Computed values

tetragonal ordered InP₀.₅Sb₀.₅ [I4̄2d, no. 122] by SCAN (remark: doubtful: it includes the strain energy of another functional's geometry) => E_form -0.2 eV per atom
hexagonal YZr₃ [P6₃/mmc, no. 194] by GGA-PBEsol => V/N 24 A^3/atom